- IrNi (space group #59): r2SCAN+rVV10 near-Fermi-level density of states (DOS, window half-width ≈ 0.2 eV) 1.113 states/eV per atom, average vF 3.046 10⁵ m/s, polarization-averaged intraband plasma energy 5.577 eV, direction-averaged resistivity scaling figure of merit (ρ0λ) 6.843 10⁻¹⁶ Ω m²
- TaNbMo (space group Imma), on the lattice of ZrNbMo: optB86b-vdW near-Fermi-level density of states (DOS, window half-width ≈ 0.2 eV) 0.504 states/eV per atom
- TaTiZnGa (space group #119): MS1 near-Fermi-level density of states (DOS, window half-width ≈ 0.2 eV) 0.551 states/eV per atom, average vF 4.478 10⁵ m/s
- Ca2AgCd (space group #225), at the lattice parameters of Ca2AgIn: DFT (r2SCAN) near-Fermi-level density of states (DOS, window half-width ≈ 0.2 eV) 0.760 states/eV per atom, average vF 6.342 10⁵ m/s, polarization-averaged intraband plasma energy 6.165 eV, direction-averaged resistivity scaling figure of merit (ρ0λ) 10.36 10⁻¹⁶ Ω m²
- CaEr2S3 (space group P-3m1): DFT (LDA) near-Fermi-level density of states (DOS, window half-width ≈ 0.2 eV) 0.976 states/eV per atom, degree of spin polarisation around EF -76.93 %, largest on-site spin moment 2.599 μB
- Mo4PdSi5 (space group #123), at the lattice parameters of Ru4PdSi5: MS-B86bl (remark: doubtful) near-Fermi-level density of states (DOS, window half-width ≈ 0.2 eV) 0.871 states/eV per atom
- NbW3CN3 (space group Amm2): DFT (r2SCAN) near-Fermi-level density of states (DOS, window half-width ≈ 0.2 eV) 0.346 states/eV per atom
- Y3Ru2In (space group #123), biaxially strained by +2% in the (110) plane: DFT (r2SCAN) near-Fermi-level density of states (DOS, window half-width ≈ 0.2 eV) 0.509 states/eV per atom, elastic strain energy 6.604 meV per atom, average of the two in-plane principal stresses (tension taken as positive) 2.293 GPa
- Hf2NiIr (space group #225): WC near-Fermi-level density of states (DOS, window half-width ≈ 0.2 eV) 0.809 states/eV per atom
- Mo3Co2Ni (space group #187): vdW-DF-cx near-Fermi-level density of states (DOS, window half-width ≈ 0.2 eV) 1.076 states/eV per atom, degree of spin polarisation around EF -4.98 %, largest on-site spin moment 0.418 μB
- delta-tungsten mononitride, +0.75% [0001]/[1-100] shear strain: WC near-Fermi-level density of states (DOS, window half-width ≈ 0.2 eV) 0.505 states/eV per atom, average vF 7.203 10⁵ m/s
- Ga2Al2N3P (space group #156), uniaxially strained by +2.4% along [1-100]: MGGAC near-Fermi-level density of states (DOS, window half-width ≈ 0.2 eV) 0.027 states/eV per atom
- Nb3Cu2 (space group #139): mBEEF near-Fermi-level density of states (DOS, window half-width ≈ 0.2 eV) 0.590 states/eV per atom
- TiNb4AlC2 (space group #187): WC near-Fermi-level density of states (DOS, window half-width ≈ 0.2 eV) 0.812 states/eV per atom
- Ti2TaAl3 (space group #65): DFT (PBEsol) (remark: doubtful: the average over energy may be far from the value at the Fermi level itself, and can even change the other way) near-Fermi-level density of states (DOS, window half-width ≈ 0.2 eV) 0.674 states/eV per atom
- NbRh2Al3 (space group #123), biaxially strained by +2% in the (001) plane: hybrid DFT (HSE06) near-Fermi-level density of states (DOS, window half-width ≈ 0.2 eV) 0.339 states/eV per atom, elastic strain energy 11.23 meV per atom, average of the two in-plane principal stresses (tension taken as positive) 6.110 GPa
- ScPtIn (space group #189): HISS+SOC near-Fermi-level density of states (DOS, window half-width ≈ 0.2 eV) 0.464 states/eV per atom
- BaCaZnCd (space group #216), at the lattice parameters of BaCaZnIn: hybrid DFT (HSE06) near-Fermi-level density of states (DOS, window half-width ≈ 0.2 eV) 0.650 states/eV per atom, average vF 5.151 10⁵ m/s
- CaMg2Cd2 (space group #139), at the lattice parameters of CaMg2Zn2: DFT (LDA) near-Fermi-level density of states (DOS, window half-width ≈ 0.2 eV) 0.503 states/eV per atom
- Zn2CdAl2 (space group #139): hybrid DFT (HSE06) near-Fermi-level density of states (DOS, window half-width ≈ 0.2 eV) 0.266 states/eV per atom
- γ-molybdenum monocarbide (space group #187), biaxially strained by +1% in the (10-10) plane: v2-sregTM near-Fermi-level density of states (DOS, window half-width ≈ 0.2 eV) 0.208 states/eV per atom, average vF 5.524 10⁵ m/s
- In4NP2Sb (space group P-4m2): DFT (r2SCAN) near-Fermi-level density of states (DOS, window half-width ≈ 0.2 eV) 0.089 states/eV per atom
- FrPtF6 (space group #166), +2% biaxial strain in (0001), no Poisson relaxation: r2SCAN-L near-Fermi-level density of states (DOS, window half-width ≈ 0.2 eV) 1.657 states/eV per atom, elastic strain energy -0.251 meV per atom, average of the two in-plane principal stresses (tension taken as positive) 0.617 GPa
- GaAs (space group P63/mmc), on the lattice of AlAs: hybrid DFT (HSE06) near-Fermi-level density of states (DOS, window half-width ≈ 0.2 eV) 0.305 states/eV per atom, average vF 8.665 10⁵ m/s